Within r2SCAN+rVV10, the reaction O-Mg(C5H5)* + O3 → O-Mg(C5H5O3)* (oxidant's insertion; following O-H* + MgCp2 → O-Mg(C5H5)* + CpH; the grafted Mg is bonded to one O and one OH of the surface) on α-cristobalite SiO2(101) with 4.9 single silanols per nm² (1.63 nm² cell) (remark: other bonds change too; the saddle covers only part of the step; the saddle may be that of another motion) is found to have a q_B(reacting Mg, TS) of 1.77 e.